Calculated properties

W(110) (clean surface), reaction WCl5 → WCl4* + Cl* at a full inhibitor layer of butanethiol (bound by BuSH → C4H9* + S* + ½ H2; 2.7 per nm²), 1.48 nm² supercell, gas pressure 10 Pa
functional: transition-state theory on optB88-vdW//r²SCAN+rVV10
remark: not checked against measurements; from a constrained structure, not a true saddle; the inhibitors move aside, over an unknown barrier; the rate leaves out the wait in a deeper state, so may be far too fast; the top may be a constrained point on the way into the layer; with estimated vibrations
common logarithm of the rate coefficient for the reverse process (per second) at 400 °C: 2.9